Calculated properties

Task: estimate the HSE06 result for H_i in BaSr2AlO4F (I4/mcm).
Answer: transition level above valence band (+1/-1) 4.13 eV and transition level below conduction band (+1/-1) 1.99 eV

Task: estimate the HSE06 result for a vanadium substitutional on Zn in ordered ZnSe0.5S0.5 (P-4m2).
Answer: transition level above valence band (+1/0) 1.39 eV and transition level below conduction band (+1/0) 1.37 eV

Q: What does r2SCAN give for a F_S-Nb_Mo pair in 2H-MoS2?
A: The transition level above valence band (0/-1) is 0.91 eV.

Task: estimate the r²SCAN with HSE06 band edges result for Sn_Ga in wurtzite GaN (P6_3mc) (remark: further charges may be stable).
Answer: transition level above valence band (+1/0) 3.17 eV and transition level below conduction band (+1/0) 0.03 eV

Q: What does DD-RSH-CAM give for Cl_i in ferroelectric LiTaO3 (R3c)?
A: The transition level above valence band (+2/+1) is 2.60 eV, the transition level below conduction band (+2/+1) is 4.09 eV, the transition level above valence band (+1/-1) is 3.50 eV and the transition level below conduction band (+1/-1) is 3.19 eV.

Q: What does HSE06 give for Si vacancy in Si2N2O (Cmc21) (remark: the host may rearrange around v_Si(-2); v_Si can rearrange into a lower defect)?
A: The transition level above valence band (0/-2) is 2.66 eV and the transition level below conduction band (0/-2) is 3.95 eV.

Q: What does r²SCAN+rVV10 with HSE06 band edges give for Ag_i in chalcopyrite AgInTe2?
A: The transition level above valence band (+1/0) is 0.98 eV and the transition level below conduction band (+1/0) is 0.01 eV.

Task: estimate the DD-RSH-CAM result for V_O in dmitryivanovite (CaAl2O4) (Wyckoff position 4e at (0.49, 0.66, 0.56)) (remark: further charges may be stable).
Answer: transition level above valence band (+2/0) 5.35 eV and transition level below conduction band (+2/0) 3.19 eV

Q: What does r²SCAN with HSE06 band edges give for Al on Mg's site in MgNb2O6 (Pbcn) (remark: further charges may be stable)?
A: The transition level above valence band (+1/0) is 4.29 eV and the transition level below conduction band (+1/0) is 0.91 eV.

Task: estimate the r²SCAN+rVV10 with HSE06 band edges result for H_i in MgGa2Se2S2 (R-3m).
Answer: transition level above valence band (+1/-1) 1.90 eV and transition level below conduction band (+1/-1) 0.48 eV

Q: What does HSE06 give for F vacancy in AgZnAlF6 (P-31c)?
A: The transition level above valence band (+1/-1) is 3.24 eV and the transition level below conduction band (+1/-1) is 1.40 eV.

Q: What does HSE06 give for H_i in Lu2O2(O2) (C2/m)?
A: The transition level above valence band (+1/-1) is 2.38 eV and the transition level below conduction band (+1/-1) is 3.55 eV.